Q: What does r2SCAN+rVV10 give for Lu2GeTe (space group R-3m)?
A: The net spin moment is 0.00 μB/atom.